{"formula": "ScSbTe(010)", "sg": "Pnma", "case": "8.1 Å thick layer", "xc": "r²SCAN", "surface energy σ [J m-2]": 0.70}
{"formula": "SrMg2O3(100)", "sg": "Immm", "case": "6.7 Å thick layer", "xc": "PBEsol", "surface energy σ [J m-2]": 1.33}
{"formula": "SrYZn2Ga2(11-20)", "sg": "P-3m1", "case": "6.7 Å thick layer", "xc": "r2SCAN+SOC", "remark": "doubtful: it includes the strain energy of another functional's geometry", "surface energy σ [J m-2]": 1.25}
{"formula": "Hf3C2N(10-10)", "sg": "P-3m1", "case": "5.6 Å thick layer", "xc": "vdW-DF-cx", "remark": "doubtful: it includes the strain energy of another functional's geometry", "surface energy σ [J m-2]": 4.35}
{"formula": "LaCoAl(010)", "sg": "P2_1/c", "case": "8.8 Å thick layer", "xc": "r2SCAN+rVV10", "surface energy σ [J m-2]": 1.27}
{"formula": "Cd3Hg2STe4(010)", "sg": "P1", "case": "9.0 Å thick layer", "xc": "vdW-DF2", "remark": "doubtful: it includes the strain energy of another functional's geometry", "surface energy σ [J m-2]": 0.22}
{"formula": "MgHfO3", "sg": "R-3", "case": "(10-11) surface, 4.4 Å film", "xc": "LDA", "remark": "doubtful: it includes the strain energy of another functional's geometry", "surface energy σ [J m-2]": 1.06}
{"formula": "BaCoSi2(100)", "sg": "Pmmn", "case": "7.7 Å thick layer", "xc": "SevenNet-0 (machine-learned potential)", "surface energy σ [J m-2]": 0.70}
{"formula": "Sr2Pd(001)", "sg": "Pnma", "case": "19.3 Å thick layer", "xc": "LDA", "remark": "doubtful: it includes the strain energy of another functional's geometry", "surface energy σ [J m-2]": 0.79}
{"formula": "Sc2Ti2CBi2(001)", "sg": "I4/mmm", "case": "7.4 Å thick layer", "xc": "PBEsol", "surface energy σ [J m-2]": 0.58}
{"formula": "LaCo2As2(101)", "sg": "I4/mmm", "case": "3.7 Å thick layer", "xc": "PET-OMat-S (machine-learned potential)", "surface energy σ [J m-2]": 0.95}
{"formula": "K2HgGeSe4(100)", "sg": "I-42m", "case": "15.9 Å thick layer", "xc": "vdW-DF3-opt1", "remark": "doubtful: it includes the strain energy of another functional's geometry", "surface energy σ [J m-2]": 0.33}
{"formula": "Co2Sn3(0001)", "sg": "P6_3/mmc", "case": "12.6 Å thick layer", "xc": "r2SCAN+rVV10", "surface energy σ [J m-2]": 1.02}
{"formula": "Ag5Cu(110)", "sg": "P4/mmm", "case": "6.0 Å thick layer", "xc": "r²SCAN", "surface energy σ [J m-2]": 1.09}
{"formula": "Ra2LaOsO6(110)", "sg": "Fm-3m", "case": "12.2 Å thick layer", "xc": "PBEsol", "remark": "not the ground state; doubtful", "surface energy σ [J m-2]": 1.10}
{"formula": "NbCuTe2", "sg": "P21/m", "case": "(010) surface, 7.5 Å film", "xc": "HSE06", "remark": "doubtful: it includes the strain energy of another functional's geometry", "surface energy σ [J m-2]": 0.52}
{"formula": "TlSe-type In0.5Ga0.5Te(100)", "case": "12.4 Å thick layer", "xc": "TM", "remark": "doubtful: it includes the strain energy of another functional's geometry", "surface energy σ [J m-2]": 0.27}
{"formula": "LaRhSn3(100)", "sg": "I4mm", "case": "4.7 Å thick layer", "xc": "HSE06", "remark": "doubtful: it includes the strain energy of another functional's geometry", "surface energy σ [J m-2]": 0.89}
{"formula": "Tl3In2I5", "sg": "C2/m", "case": "(100) surface, 14.0 Å film", "xc": "r2SCAN+SOC", "remark": "doubtful: it includes the strain energy of another functional's geometry", "surface energy σ [J m-2]": 0.12}
{"formula": "Fr2HgF2Cl2(100)", "sg": "I4/mmm", "case": "12.4 Å thick layer", "xc": "PET-MAD-S 1.6 (machine-learned potential)", "surface energy σ [J m-2]": 0.28}
{"formula": "dicesium plutonyl tetrachloride (Cs2PuO2Cl4)", "sg": "C2/m", "case": "(001) slab, 5.9 Å thick layer", "xc": "PBEsol", "remark": "doubtful: the run may have ended in a false, metastable or unconverged electronic or spin state", "surface energy σ [J m-2]": 0.06}
{"formula": "TiNb2Ru6Al3(001)", "sg": "Immm", "case": "6.5 Å thick layer", "xc": "PBEsol", "surface energy σ [J m-2]": 2.75}
{"formula": "CuAl2-type AgIn2(100)", "case": "6.8 Å thick layer", "xc": "BEEF-vdW", "remark": "doubtful: it includes the strain energy of another functional's geometry", "surface energy σ [J m-2]": 0.46}
{"formula": "AlSnS2(11-20)", "sg": "R-3m", "case": "8.6 Å thick layer", "xc": "r²SCAN", "surface energy σ [J m-2]": 0.49}
{"formula": "CaAuIn", "sg": "Pnma", "case": "(100) surface, 10.9 Å film", "xc": "HSE12", "remark": "doubtful: it includes the strain energy of another functional's geometry", "surface energy σ [J m-2]": 0.89}
{"formula": "Ca3STe2(10-10)", "sg": "P6_3/mmc", "case": "11.0 Å thick layer", "xc": "PET-OMat-S (machine-learned potential)", "remark": "doubtful: the cells may differ in a second way, such as a distortion that only some of them made, so their differences needn't come from the stated change", "surface energy σ [J m-2]": 0.84}
{"formula": "CoCu5Sn6(11-20)", "sg": "R-3", "case": "7.0 Å thick layer", "xc": "r²SCAN", "surface energy σ [J m-2]": 1.00}
{"formula": "RuIr3(11-20)", "sg": "R-3m", "case": "4.0 Å thick layer", "xc": "r²SCAN", "surface energy σ [J m-2]": 3.03}
{"formula": "LaPt2Ge(100)", "sg": "Pnma", "case": "11.4 Å thick layer", "xc": "optB88-vdW", "remark": "doubtful: it includes the strain energy of another functional's geometry", "surface energy σ [J m-2]": 1.49}
{"formula": "IrSi", "sg": "P21/c", "case": "(100) surface, 8.4 Å film", "xc": "PBEsol", "surface energy σ [J m-2]": 1.85}
{"formula": "Pt5Ni4Cu", "sg": "P4/mmm", "case": "(110) surface, 7.6 Å film", "xc": "LDA", "remark": "doubtful: it includes the strain energy of another functional's geometry", "surface energy σ [J m-2]": 2.83}
{"formula": "CaZn(110)", "sg": "Pm-3m", "case": "20.4 Å thick layer", "xc": "PBEsol", "surface energy σ [J m-2]": 0.73}